| compound | symmetry | theory | remark | B/G | vl [km s⁻¹] | sound velocity vT (shear mode) [km s⁻¹] | average acoustic velocity [km s⁻¹] | Debye temperature [K] | minimum lattice thermal conductivity [W/(m·K)] |
|---|---|---|---|---|---|---|---|---|---|
| tetragonal Pt6HfMg | P4/mmm | r2SCAN meta-GGA | metallic, and in good metals electrons carry most of the heat | 2.30 | 4.42 | 2.32 | 2.59 | 309 | 0.81 |
| trigonal lead ferrocyanide | P-3 | r²SCAN+rVV10 | - | 1.61 | 3.30 | 1.93 | 2.14 | 255 | 0.64 |
| Sc5Si2Se2 | Cmce | r2SCAN meta-GGA | metallic, and in good metals electrons carry most of the heat | 1.66 | 6.12 | 3.54 | 3.93 | 436 | 1.0 |
| monoclinic CuCoY2 | P21/m | r2SCAN meta-GGA | metallic, and in good metals electrons carry most of the heat | 3.06 | 3.95 | 1.88 | 2.12 | 228 | 0.56 |
| MgZn3Se4 | P-43m | r2SCAN meta-GGA | - | 2.36 | 4.48 | 2.33 | 2.61 | 271 | 0.62 |
| hexagonal NbLaGe3 | P63/mmc | r2SCAN meta-GGA | metallic, and in good metals electrons carry most of the heat | 1.60 | 5.27 | 3.07 | 3.41 | 369 | 0.84 |
| tetragonal Fe7Zn2O12 | I41/amd | r²SCAN+U | - | 2.56 | 7.30 | 3.70 | 4.15 | 558 | 1.7 |
| tetragonal SnBa3O5 | I4/mcm | r2SCAN meta-GGA | - | 1.91 | 4.35 | 2.41 | 2.69 | 303 | 0.73 |
| orthorhombic GaMgSr3 | Cmcm | r2SCAN meta-GGA | metallic, and in good metals electrons carry most of the heat | 1.43 | 3.52 | 2.12 | 2.34 | 210 | 0.39 |
| La2NHTe | I-4m2 | r2SCAN meta-GGA | - | 1.91 | 4.22 | 2.34 | 2.61 | 277 | 0.63 |
| La2Ag3InGa4 | P-4m2 | r2SCAN meta-GGA | metallic, and in good metals electrons carry most of the heat | 2.19 | 4.09 | 2.18 | 2.43 | 260 | 0.61 |
| triclinic C10H8MnN14 | P-1 | r²SCAN+rVV10 | - | 2.57 | 3.62 | 1.83 | 2.06 | 275 | 0.82 |
| monoclinic AlCo4Y4 | C2/m | r2SCAN meta-GGA | metallic, and in good metals electrons carry most of the heat | 2.91 | 4.39 | 2.13 | 2.40 | 264 | 0.66 |
| tetragonal Pt4RhNi5 | P4/mmm | r2SCAN meta-GGA | metallic, and in good metals electrons carry most of the heat | 2.27 | 4.97 | 2.62 | 2.93 | 371 | 1.0 |
| tetragonal FeMg2F6 | P42/mnm | r²SCAN+U | - | 2.35 | 6.86 | 3.58 | 4.00 | 531 | 1.5 |
| hexagonal AlIr3Ca2 | P63/mmc | r2SCAN meta-GGA | metallic, and in good metals electrons carry most of the heat | 3.01 | 4.33 | 2.08 | 2.34 | 267 | 0.69 |